Computed values

1. Ti-Mo compound TiMo in R-3m, #166: r2SCAN (remark: doubtful: it includes the strain energy of another functional's geometry) structural energy difference relative to the Cmme form 210.4 meV/atom